Computed values

Pu2O2S (space group #164), +0.8% uniaxial strain along [0001] by HSE12s => magnetic moment per atom 2.00 μB per atom
Mo6MnFeAl4C4 (space group #8), +0.8% uniaxial strain along [010] by HSE06 => magnetic moment per atom 0.19 μB per atom
MnAlSn (space group #129), spins up-up-down-down by r2SCAN => magnetic moment per atom 0.00 μB per atom
NdCuSn3 (space group I4mm) by HSE12 (remark: not the ground state) => magnetic moment per atom 0.63 μB per atom
Ru4Fe2NiAl7 (space group C2/m) by r2SCAN => magnetic moment per atom 0.22 μB per atom
CoPd5 (space group #187), +0.8% biaxial strain in the (0001) plane by MVS => magnetic moment per atom 0.65 μB per atom
Cu2MnHfS4 (space group #121), -1% biaxial strain in the (010) plane by vdW-DF-C09 => magnetic moment per atom 0.00 μB per atom
Co2Ni2Cu (space group R3m) by r2SCAN-L => magnetic moment per atom 0.90 μB per atom